- fluorinated monoclinic HfO2(-111), with 18.3 F per nm², one impact of a neutral 25 eV Ne atom, incident along the normal, on a line that passes 1.14 Å from F 1.0 Å above the top and 1.30 Å from Hf 0.5 Å below the top, slab at 0 K, depths below the host's highest atom, negative above it: r2SCAN molecular dynamics (remark: one trajectory, not a mean) instantaneous projectile kinetic energy (t = 0.8 fs) 25.00 eV, instantaneous projectile kinetic energy (t = 5 fs) 24.82 eV, instantaneous projectile kinetic energy (t = 9.3 fs) 22.97 eV, instantaneous projectile kinetic energy (t = 13.9 fs) 17.39 eV, instantaneous projectile kinetic energy (t = 19.1 fs) 15.74 eV, instantaneous projectile kinetic energy (t = 24.7 fs) 10.71 eV
- initially adsorbate-free p(2×2) asymmetric-dimer Si(100) slab with F added at an areal density of 13.5 nm⁻², one impact of a neutral 25 eV Kr atom, perpendicular incidence, aimed 0.1 Å off the highest Si atom, path 1.30 Å from F (0.8 Å above the top) and 1.50 Å from F (0.6 Å above the top), substrate at 0 K, depths from the host's highest atom, positive downward, negative above: r2SCAN molecular dynamics (remark: one trajectory, not a mean) instantaneous projectile kinetic energy (t = 1.3 fs) 25.03 eV, instantaneous projectile kinetic energy (t = 9.8 fs) 24.84 eV, instantaneous projectile kinetic energy (t = 18.5 fs) 23.15 eV, instantaneous projectile kinetic energy (t = 27.9 fs) 16.16 eV, instantaneous projectile kinetic energy (t = 34.7 fs) 7.94 eV, instantaneous projectile kinetic energy (t = 46 fs) 1.53 eV
- single-silanol α-cristobalite SiO2(101) (4.9 nm⁻²) dosed with 2.5 nm⁻² HCl, one impact of a neutral 25 eV Ar atom, incident along the normal, on a line that passes 1.64 Å from O 0.3 Å below the top and 1.97 Å from H at the top, slab at 0 K, depths below the host's highest atom, negative above it: r2SCAN molecular dynamics (remark: the total energy wasn't well conserved; one trajectory, not a mean) instantaneous projectile kinetic energy (t = 1.2 fs) 25.01 eV, instantaneous projectile kinetic energy (t = 7.1 fs) 24.98 eV, instantaneous projectile kinetic energy (t = 13 fs) 24.92 eV, instantaneous projectile kinetic energy (t = 18.9 fs) 24.82 eV, instantaneous projectile kinetic energy (t = 24.9 fs) 24.33 eV, instantaneous projectile kinetic energy (t = 30.8 fs) 22.62 eV